Computed values

Calculations on an In atom (with a share of the trapped electrons; neighbours O at 2.15, 2.21, 2.22, 2.28 and 2.59 Å; nearest metal In at 2.96 Å; 1.9 Å from the defect) at an O vacancy (charge 0; the missing O was bonded to 2 In and 1 Zn; nearest metals In at 1.8 Å, In at 1.9 Å, Zn at 2.0 Å, Ga at 3.0 Å and Zn at 3.4 Å) in amorphous InGaZnO4 (cooled at 3 K/ps) with LAK on r²SCAN geometries (remark: such values missed their lab check, which had only other elements; a learned potential made the glass) yield a ¹¹⁵In nuclear quadrupole coupling constant (C_Q) of 281 MHz and an asymmetry parameter η of the electric field gradient tensor of 0.10.

Calculations on a C atom (in C6H14NSi; bonded to 2 H and 2 C; one of 2 alike) of the adsorbed product of the step O-H* + SiMe3(NC4H8) → O-SiMe2(NC4H8)* + CH4 on amorphous SiO2 surface at a coverage of 4.1 OH per nm² (adsorption density 0.69 nm⁻²) with HSE06 ΔSCF on r²SCAN+rVV10 geometries (remark: its lab check passed, but had no case like this; one small patch, and a learned potential made the glass; the surface is metastable, as it has a lower form; the product may have lower forms) yield a binding energy E_b of the carbon 1s level with respect to the vacuum level of the surface without adsorbates (calibrated to one measured line) of 290.34 eV.